Relaxed structures from a DFT study of perovskite BaTiO3 with 1 Y for Ti and 1 F for O in 8 formula units; lowest arrangement found, stress-free

They can include metastable forms, forms that only their symmetry keeps from distorting, and reference structures, such as a clean host or a free molecule. Many lattices were held, and may come from another functional. Learned potentials proposed many of the starting structures, and made any amorphous part.

A crystal, started in the perovskite structure (8 Ba, 1 F, 23 O, 7 Ti and 1 Y atoms), relaxed in PBEsol with the lattice free:
40
Lattice="8.1264 0.0134 -0.0047 0.0135 8.048 -0.0155 -0.0046 -0.0155 8.1334" pbc="T T T"
Ba 4.083 4.029 0.139
Ba 8.123 3.994 0.077
Ba 4.099 7.985 0.129
Ba 8.12 8.026 0.068
O 2.119 6.082 0.161
O 2.062 0.078 2.033
O 6.14 0.063 2.029
O 0.06 2.025 2.032
O 4.173 2.036 2.028
O 2.063 4.042 2.025
O 6.152 4.046 2.018
O 0.052 6.031 2.023
O 4.2 6.036 2.033
Ti 1.924 5.925 2.05
Ti 6.052 5.948 2.147
Ti 1.94 1.927 2.17
Ti 6.032 1.95 2.175
O 2.109 6.075 3.911
O 2.07 2.026 3.993
O 6.122 2.037 4.031
O 6.144 6.033 3.976
Ba 4.056 4.013 4.069
Ba 8.103 3.997 4.092
Ba 4.073 7.992 4.058
Ba 8.098 8.013 4.083
O 1.933 0.183 6.048
O 1.947 3.844 6.046
O 6.111 0.122 6.101
O 4.086 2.021 6.131
F 8.081 2.04 6.099
O 6.113 4.011 6.098
Y 2.043 6.029 6.117
O 4.244 6.093 6.053
O 7.978 6.084 6.053
Ti 5.973 1.931 6.241
Ti 6.112 5.893 6.244
Ti 2.205 2.001 6.271
O 2.065 2.015 8.103
O 6.127 2.03 8.07
O 6.133 6.022 8.107
